First-principles data

When HNEt2 adsorbed on bare Mo(110) (coverage 0.89 per nm², intact) is calculated with vdW-DF2, the shortest N-Mo bond length between adsorbate and surface is 2.47 angstrom.